Calculated properties

DFT (PBEsol) predicts that SnCaAg2S4 in I-42m (remark: doubtful) has an ε(0) of 9.7.

SOGGA11 predicts that AlCuTi2 in P4/mmm has an E_f of -0.23 eV/atom.

DFT (PBEsol) gives Mo2Ta2CN3 in Pm a lowest ω_opt(Γ) (< 0 if imaginary) of 169.2 cm⁻¹, an electron-phonon coupling constant λ of 0.271 and a 300 K electron mean free path of 9.279 nm.

SevenNet-l3i5 (machine-learned potential) predicts that Hg3S2Se in Cmc21 has an average volume per atom of 28.3 A^3/atom.